Simulation summary

Within Hartree-Fock, Sc3InS6 (space group R3) is found to have a computed bandgap of 9.05 eV.
Within DFT-LDA, TiPtNiCd (space group No. 119) is found to have a computed bandgap of 0.00 eV.
Within DFT (PBEsol), CoIr2Si2 (space group No. 164) is found to have a computed bandgap of 0.00 eV.
Ga2TeSSe (space group No. 9) was studied in sX-LDA, where its computed bandgap equals 2.16 eV.